r2SCAN meta-GGA gives V2TiC2 (space group Immm) a reflectance at 450 nm of 47 %, a reflectance at 550 nm of 54 %, a reflectance at 633 nm of 52 % and a reflectance at 650 nm of 51 %.

r²SCAN+U predicts that MoRb3F7 (space group Cm) has an average Bader volume of Rb of 26.6 Å3, an average Bader volume of Mo of 10.1 Å3 and an average Bader volume of F of 15.7 Å3.